First-principles data

Calculations on the (001) surface of TaNb4C4 (I4/m) with RPBE yield an oxygen adsorption energy calculated with the RPBE functional of -1.116 eV.
Calculations on NiTi<sub>6</sub>C<sub>4</sub> (C2/m) with r²SCAN yield an E<sub>f</sub> of -0.72 eV/atom.
With r²SCAN, we obtain for a (10-12)-oriented Ti<sub>2</sub>GeN surface (P6<sub>3</sub>/mmc) a WF of 3.59 eV.
With GGA-PBEsol, we obtain for HgPm<sub>4</sub>Se<sub>3</sub> (I4/mmm) a bulk modulus B of 77 GPa.
Calculations on Au<sub>4</sub>Ag<sub>3</sub> (Immm) with r2SCAN+rVV10 yield a calculated band gap of 0.00 eV.
Calculations on Zn<sub>8</sub>Cd<sub>8</sub>OSe<sub>8</sub>S<sub>7</sub> (P1) (without spin polarization) with r²SCAN yield an atomic volume of 23.3 Å^3/atom.
With RPBE, we obtain for a (0001)-oriented Fe<sub>9</sub>Ta<sub>2</sub>Tm surface (R-3m) an oxygen adsorption energy calculated with the RPBE functional of -1.58 eV, a carbon adsorption energy calculated with the RPBE functional of 1.35 eV and a ΔE_C* − ΔE_O* (RPBE) of 2.93 eV.
Calculations on the (10-10) surface of MoNiP2 (P63/mmc) (no spin) with r²SCAN yield a WF of 4.99 eV.
With r²SCAN, we obtain for the (110) surface of MgPd2In3 (Fd-3m) a surface energy of 0.78 J m⁻².
Calculations on the (210) surface of In4SiS4 (Pa-3) with r²SCAN yield a surface energy of 0.67 J m⁻².
With r²SCAN, we obtain for Sc2PdAg (P4/mmm) a net magnetization of 0.00 μ_B/atom.
With r²SCAN, we obtain for a (01-12)-oriented molybdenum triboride surface (R-3m) a r2SCAN E<sub>ads</sub>(H<sub>2</sub>O, molecular) of -0.89 eV.